## Tl2Ge2O7 [P2_1/c, No. 14], carriers: electrons
hybrid DFT (HSE06) results
smallest HSE06-calculated vertical energy difference between the electron band and the next band near the CB edge: 2.27 eV
smallest HSE06 direct gap between the first and second conduction bands near the band edge (up to 5 eV): 2.27 eV